Iridium-193 Mössbauer spectra of Ir1 Mg6 Rh1 [Pmm2] was studied in DFT-r2SCAN, where its electric quadrupole splitting at the iridium nucleus equals -0.59 mm/s, its electric field gradient V<sub>zz</sub> at Ir equals -3.59 ×10²¹ V/m² and its electric field gradient asymmetry η at the iridium nucleus equals 0.59. Within DFT-r2SCAN, Mn2NiPt9 [P4/mmm] is found to have a magnitude of e²qQ/h at the Ni site of 22.1 MHz and a max. NQR freq. (Ni) of 11.1 MHz.